- Ti4In2ON [P-3m1, No. 164]: DFT (PBEsol) temperature coefficient of resistivity (TCR) due to electron-phonon scattering at 300 K 0.40 % per K
- LaB2N3 [Cmc21, No. 36]: DFT (r2SCAN) static dielectric constant ε0 16